Calculated properties

DFT (PBEsol) gives Al ad-cluster of 6 atoms on Pt(111) (minimum-energy configuration found, non-reacted with the surface) (remark: the same calculation in r2SCAN+rVV10 missed its lab check; a larger cell may hold a lower, longer shape; rests on an intact structure that is metastable against reacting with the surface) a fragmentation energy, N → 4 + 2 atoms, both fragments adsorbed of -0.36 eV.
r²SCAN+rVV10 predicts that a supported Ir_6 cluster on bare α-MoO<sub>3</sub>(010) (minimum-energy configuration found, non-reacted with the surface) (remark: this method missed its lab check; rests on an intact structure that is metastable against reacting with the surface) has a fragmentation energy, N → 4 + 2 atoms, both fragments adsorbed of 1.90 eV.
RPBE gives a 6-atom Al cluster on θ-TaN(0001), with a full layer of NH in the places of the next N (lowest form found, unreacted with the surface) (remark: the same calculation in r2SCAN+rVV10 missed its lab check; a lower flat form between the capping groups may have been missed; rests on an intact structure that is metastable against reacting with the surface; a cluster changed between flat and heaped in this method; the flat form may be barely stable, or a saddle; an idealized termination) a fragmentation energy, N → 4 + 2 atoms, both fragments adsorbed of -0.03 eV.
DFT (PBEsol) gives Rh ad-cluster of 6 atoms on Cu(100) (minimum-energy configuration found, non-reacted with the surface) (remark: the same calculation in r2SCAN+rVV10 missed its lab check; a larger cell may hold a lower, longer shape) a fragmentation energy, N → 4 + 2 atoms, both fragments adsorbed of 1.72 eV.
rev-vdW-DF2 gives a 6-atom Ir cluster on monolayer WSe2 (lowest form found, unreacted with the surface) (remark: the same calculation in r2SCAN+rVV10 missed its lab check; rests on an intact structure that is metastable against reacting with the surface; the program warned about an electronic state) a fragmentation energy, N → 4 + 2 atoms, both fragments adsorbed of 5.06 eV.
r²SCAN+rVV10 gives a 6-atom In cluster on α-cristobalite SiO2(101) with 4.9 single silanols per nm² (lowest form found, unreacted with the surface) (remark: this method missed its lab check; a larger cell may hold a lower, longer shape) a fragmentation energy, N → 4 + 2 atoms, both fragments adsorbed of 2.21 eV.
r²SCAN+rVV10 gives Ru_6 cluster supported on a MoS<sub>2</sub> monolayer (minimum-energy configuration found, non-reacted with the surface) (remark: this method missed its lab check; rests on an intact structure that is metastable against reacting with the surface; its magnetic state differs between methods) a fragmentation energy, N → 4 + 2 atoms, both fragments adsorbed of 2.65 eV.
DFT (PBEsol) gives Sn_6 on clean Si(100)-p(2×2) with buckled dimers (minimum-energy configuration found, non-reacted with the surface) (remark: the same calculation in r2SCAN+rVV10 missed its lab check; a larger cell may hold a lower, longer shape; the flat form isn't level) a fragmentation energy, N → 4 + 2 atoms, both fragments adsorbed of 0.42 eV and a fragmentation energy, N → 3 + 3 atoms, both fragments adsorbed of -0.01 eV.
DFT (PBEsol) predicts that the Ru_6 cluster on a 1T-SnS<sub>2</sub> monolayer (minimum-energy configuration found, non-reacted with the surface) (remark: the same calculation in r2SCAN+rVV10 missed its lab check; a much lower form may have been missed; a larger cell may hold a lower, longer shape; rests on an intact structure that is metastable against reacting with the surface) has a fragmentation energy, N → 4 + 2 atoms, both fragments adsorbed of 0.59 eV and a fragmentation energy, N → 3 + 3 atoms, both fragments adsorbed of 2.41 eV.
r²SCAN+rVV10 gives 6-atom Ir nucleus on Ir(111) (homoepitaxy) (minimum-energy configuration found, non-reacted with the surface) (remark: this method missed its lab check; a larger cell may hold a lower, longer shape) a fragmentation energy, N → 4 + 2 atoms, both fragments adsorbed of 2.54 eV.